First-principles data

Compound & Symmetry & System & Functional & Result \\
\hline
Pd$_7$V & #139 & (110) biaxial strain, ε = +3% & MEAM (force field) & energy relative to the unstrained structure 22.83 meV/atom; mean in-plane stress σ$_∥$ (positive = tensile) 8.139 GPa \\
Zn$_4$S$_2$SeTe & #6 & (001) biaxial strain, ε = -2.4% & PET-OMAD-S (machine-learned potential) & energy relative to the unstrained structure 9.502 meV/atom; mean in-plane stress σ$_∥$ (positive = tensile) -2.883 GPa \\
SbNi$_8$CuSn$_2$ & #156 & - & DFT-PBEsol & V/N 12.6 Å³/atom \\
FeMn$_2$Sr$_3$O$_9$ & #156 & - & DFT-PBEsol & mean density of states in a window of roughly ±0.4 eV centred on E$_F$ 0.297 states/eV per atom; degree of spin polarisation around E$_F$ 33.62 %; maximum site-projected spin moment 2.856 μ_B \\
fcc Rn & - & - & rVV10 & effective mass of electrons 0.26 m_e \\
ReMoS$_4$ & #187 & - & rev-vdW-DF2 & magnetization M 0.05 μB per atom \\
ZnSn$_2$Sb$_2$ & #156 & - & DFT-HSE06 & ΔH$_f$ 0.12 eV/atom \\
Ge5Si2 & R3m & at 6 GPa & DFT-PBEsol & V/N 20.5 Å³/atom \\
MoNb$_3$Ti$_2$C$_4$ & #156 & - & rMS-RPBEl & mean density of states in a window of roughly ±0.2 eV centred on E$_F$ 0.756 states/eV per atom \\
La$_4$SeS$_4$ & #12 & - & v2-sregTM & mean density of states in a window of roughly ±0.2 eV centred on E$_F$ 0.485 states/eV per atom \\
PtPd$_5$Lu$_2$Si & #8 & - & OFR2 & mean density of states in a window of roughly ±0.2 eV centred on E$_F$ 0.287 states/eV per atom \\
SrN$_6$ & #11 & +0.5% [100] uniaxial strain & DFT-HSE06 & E$_{onset}$ (α = 10 μm⁻¹) 5.624 eV; 589 nm reflectivity 10.14 %; RI at 589 nm 1.934; extinction coefficient κ (λ = 589 nm) 0.000; RI at 193 nm 3.252; extinction coefficient κ (λ = 193 nm) 1.503 \\